Task: estimate the rev-vdW-DF2 result for the reaction Ta(CH3C(CH2)CH3)F4* → TaF4* + CH3C(CH2)CH3* on Al-terminated Al3Ta(110) (remark: the barrier may be too low, as DFT didn't follow the whole path).
Answer: Ta–C distance in the transition state, breaking bond 3.32 Å, transition-state imaginary-mode wavenumber with immobile slab atoms, sign dropped 44 1/cm, net Bader charge of the adsorbate at the transition state -2.54 e and zero-point energy correction to the forward activation energy -0.03 eV

Q: What does rev-vdW-DF2 give for Ta(CH3)Cl2(ads) → TaCl2(ads) + CH3(ads) on TaSi2(10-12) with Si termination?
A: The Ta–C distance in the transition state, breaking bond is 3.38 Å, the transition-state imaginary-mode wavenumber with immobile slab atoms, sign dropped is 54 1/cm, the net Bader charge of the adsorbate at the transition state is -0.29 e and the zero-point energy correction to the forward activation energy is -0.03 eV.

Task: estimate the rev-vdW-DF2 result for Ta(CH2)(CH3)2Cl2* dissociation into Ta(CH3)2Cl2* + CH2* on the nitrogen-terminated (10-11) surface of ε-TaN.
Answer: Ta–C distance in the transition state, breaking bond 2.77 Å, transition-state imaginary-mode wavenumber with immobile slab atoms, sign dropped 57 1/cm, net Bader charge of the adsorbate at the transition state -0.90 e and zero-point energy correction to the forward activation energy -0.04 eV